First-principles data

Na on Ti's site in amorphous Ti42Si8N50 (mean over sites) was studied in RPBE on r2SCAN geometries (remark: not checked against measurements; a learned potential made the glass), where its ΔE_sub, reference: bulk Na, bulk Ti equals 1.89 eV.

The reaction B(C2H5)2* → BC2H5* + H* + C2H4(g) (β-hydride elimination; the group's β H atom goes to a surface Si atom that is two bonds from its site) at the two atoms of one dimer (Si-B(C2H5)2 and Si-H) on otherwise uncovered silicon (001) surface with 2×1 periodicity (surface supercell of 2.36 nm²) was studied in rev-vdW-DF2//r2SCAN+rVV10 (remark: not checked against measurements), where its reaction energy with products at infinite separation equals 2.25 eV.

a free-standing α-Al₂O₃(011̄2) thin film (corundum, R3̄c, 8 cation layers) (hkl in the 4.8 × 4.8 × 13.0 Å cell setting, 1 H₂O/24 Å² adsorbed on each face) was studied in r2SCAN+rVV10 (remark: not checked against measurements; sensitive to the arrangement of H), where its size of the vacuum-level shift from one face to the other equals 0.01 eV and its IP − IP_bare (each from the bulk valence band edge and averaged over both faces) equals -0.24 eV.

LuCuSn (space group No. 194) (r2SCAN-relaxed structure) was studied in r2SCAN + SOC, where its Fermi velocity averaged over the Fermi surface equals 6.42 ×10⁵ m/s.

The reaction O-SiH2(NEt2)* + H2O + H2O → O-SiH2(OH)* + HNEt2 + H2O (co-reactant's ligand exchange; following O-H* + SiH2(NEt2)2 → O-SiH2(NEt2)* + HNEt2; the grafted Si is bonded to one O of the surface) on α-cristobalite SiO2(101) with 4.9 single silanols per nm² (1.63 nm² cell) was studied in RPBE//r2SCAN+rVV10 (remark: not checked against measurements), where its co-adsorption energy of both molecules before reaction, negative if bound equals -0.58 eV, its reaction energy ΔE, separated reactants → separated products equals -0.86 eV, its energy of reaction from isolated reactants to isolated products, at the best site identified equals -0.90 eV, its ΔE_rxn from the separated reactants to the adsorbed products, prior to desorption equals -0.67 eV and its combined desorption energy of both gas-phase products equals -0.20 eV.

Sb substituting for Si at the Σ9 (221)[1-10] symmetric tilt grain boundary in fluorite CoSi2 (1.27 nm² per solute atom) was studied in r2SCAN (remark: not checked against measurements), where its minimum segregation energy over all sites, relative to a substitutional site in bulk CoSi₂ (negative if bound) equals -0.63 eV.

the deprotonation of aqueous [Ru(NH₃)₂(H₂O)₄]³⁺ to give [Ru(NH₃)₂(OH)(H₂O)₃]²⁺ and H⁺ was studied in ωB97M-V/SMD//B3LYP-D4 with no outer waters and a literature proton hydration energy (remark: this method missed its lab check; the method's mean absolute error on like measurements is 4.1 log units), where its −log₁₀ Ka (T = 25 °C) equals -5.6 and its standard Gibbs energy of reaction (ΔrG°) at 25 °C equals -31.8 kJ/mol.

Within LAK with a full core hole on r2SCAN geometries, an O atom (neighbours Ga at 1.85 Å (which has 4 O), In at 2.08 Å (5 O), In at 2.09 Å (5 O)) in low-density amorphous InGaZnO₄ (5.53 g/cm³) (melt-quench model no. 3, without defects, 1 eV smearing, energy calibration from the experimental ZnO peak position) (remark: such values missed their lab check; a learned potential made the glass) is found to have an oxygen K-edge photoabsorption onset (defined by σ reaching 0.25 Mb) of 531.77 eV, an O K-edge absorption centroid position in the 528–548 eV window of 538.64 eV, a 1st peak energy in O K-XANES (of 3 peaks) of 533.6 eV, an O K-edge absorption peak energy (2nd of 3 peaks) of 538.8 eV and a position of the 3rd of 3 oxygen K-edge X-ray absorption peaks of 544.1 eV.